Simulation summary

| Compound | System | Functional | Quadrupole coupling constant (QCC) eQV_zz/h for sulfur-33 [MHz] | Voronoi spin population of the atom [electrons] |
|---|---|---|---|---|
| α-quartz SiO2 | S-As pair (S_O–As_Si), charge 0, spin 1/2, about C1 symmetry, nucleus: S with 1 Si at 2.07 Å and 1 As at 2.34 Å, part of the defect and with the most spin | r2SCAN on HSE06 geometries | 26.5 | 0.431 |